First-principles data

When a (100)-oriented surface of tantalum molybdenum silicide (TaMoSi) (Pnma) (d_slab = 10.2 Å) is calculated with r2SCAN meta-GGA, the surface formation energy is 3.1 J m⁻².

We ran GGA-PBEsol on a (100)-oriented surface of ZnNa2SiSe4 (I-4) (d_slab = 13.3 Å) and found that its surface formation energy is 0.3 J m⁻².

We ran r²SCAN+SOC on the (110) surface of NbRhAu (I4mm) (11.9 Å film) and found that its near-Fermi-level density of states (DOS, window half-width ≈ 0.2 eV) is 0.593 states/eV per atom.

When a (010)-oriented surface of Co2La2Ge2N (C2/m) (d_slab = 9.8 Å) is calculated with GGA-PBEsol, the near-Fermi-level density of states (DOS, window half-width ≈ 0.2 eV) is 0.854 states/eV per atom.

We ran r2SCAN meta-GGA on Zn3Cd3S2Te3Se (Pm) and found that its electron effective mass m* is 0.12 m0.

We ran GGA-PBEsol on Ti6IrCo (I4/mmm) and found that its C13 is 118.2 GPa, its C33 is 187.7 GPa, its C44 is 88.46 GPa, its highest spin magnetic moment among all atomic sites is 0.713 Bohr magnetons, its Poisson's ratio (Hill) is 0.310 and its longitudinal wave velocity of the polycrystalline aggregate is 5.670 km/s.

We ran r2SCAN meta-GGA on the (010) surface of CsVSSe2 (P-1) (19.7 Å film) and found that its surface formation energy is 0.3 J m⁻².

When titanium palladium gallium antimonide (Ti2Pd2GaSb) (I-42d) is calculated with GGA-PBEsol (remark: without LO-TO splitting), the top zone-centre optical mode is 268 cm⁻¹.

When the neutral B interstitial in intermetallic ZrCuAl (P-6m2) (cell size N_atoms = 36) is calculated with GGA-PBEsol, the near-Fermi-level density of states (DOS, window half-width ≈ 0.4 eV) is 0.581 states/eV per atom.

When the (110) surface of rock-salt TmAs (Fm-3m) (6.1 Å film) is calculated with GGA-PBEsol, the mean distance to the closest neighbouring atom is 2.813 Å, the film thickness measured between the outermost atomic centers is 4.077 Å and the shortest interatomic distance is 2.771 Å.

We ran MACE-MPA-0 (machine-learned potential) on barium tantalum oxide (BaTaO3) (Pm-3m) and found that its isotropic shear modulus μ (Hill approximation) is 72.08 GPa, its Young's modulus E in the Hill approximation is 188.4 GPa, its C11 is 297.0 GPa, its C12 is 95.17 GPa, its C44 is 57.40 GPa and its Poisson's ratio (Hill) is 0.307.

When Mg substituting for Zr in monoclinic ZrO2 (P21/c) (1 in 8) is calculated with HSE06 hybrid DFT, the lattice constant a is 5.208 Å, the unit-cell parameter b is 5.158 Å, the cell length c is 5.289 Å, the average bond length at the dopant site (7 nearest neighbors) is 2.172 Å and the ΔV/V (per-atom volumes) is -0.347 %.

When intermetallic Sc6IrCo5 (Cmmm) is calculated with GGA-PBEsol, the lowest Γ-point phonon frequency excluding acoustic modes (imaginary reported as negative) is 112.1 cm⁻¹.

When a Se-for-Cl substitution in WRb2F4Cl2 (C2/m) (1/8 substitution) is calculated with r2SCAN meta-GGA, the lattice constant a is 12.26 Å, the unit-cell parameter b is 6.262 Å, the cell length c is 5.119 Å, the average distance from the dopant atom to the nearest neighboring atom is 2.345 Å and the ΔV/V (per-atom volumes) is 1.892 %.

We ran HSE06+D3 on a freestanding sheet of titanium tin platinum sulfide (TiSnPtS6) (R3) (2-layer) (remark: doubtful: the cells may differ in a second way, such as a distortion that only some of them made, so their differences needn't come from the stated change) and found that its electron affinity χ is 5.3 eV.

When KBiTe2 (R-3m) is calculated with TM (remark: doubtful: it includes the strain energy of another functional's geometry), the ΔEf is -0.7 eV per atom.